Compound & Space group & System & Functional & Substitution energy [eV] \\
\hline
A15 Mo3Si & Pm-3n & Co substituting for Mo, 1 in 24 & PET-OMat-S (machine-learned potential) & 1.0 \\